Simulation summary

DFT-HSE06 gives SrLaCu (Cmcm) a near-Fermi-level density of states (DOS, window half-width ≈ 0.2 eV) of 0.861 states/eV per atom.